Calculated properties

DFT-r2SCAN run on W3NiP4 [Pm] finished: incompressibility = 205 GPa
r²SCAN+rVV10 run on 1T-Nb2CS2 finished: incompressibility = 76 GPa
DFT-r2SCAN run on RhNiSrP2 [I-4m2] finished: incompressibility = 82 GPa
DFT-r2SCAN run on Ca2B2O5 [P21/c] finished: incompressibility = 92 GPa
DFT-r2SCAN run on Ir2YP [I41/amd] finished: incompressibility = 199 GPa
DFT-r2SCAN run on Nb2Ti2Cu3O12 [C2/m] finished: incompressibility = 229 GPa
DFT-r2SCAN run on FeLa6Ge2S14 [P3] finished: incompressibility = 64 GPa
DFT-r2SCAN run on Zn3BaP3 [Pm-3n] finished: incompressibility = 68 GPa
r²SCAN+rVV10 run on 4H-CdBr2 finished: incompressibility = 21 GPa
r²SCAN+rVV10 run on SbAs3Se6 [P21/m] finished: incompressibility = 27 GPa
DFT-r2SCAN run on ReNd2C2 [Pnma] finished: incompressibility = 114 GPa
DFT-r2SCAN run on RuSrF6 [P-1] finished: incompressibility = 51 GPa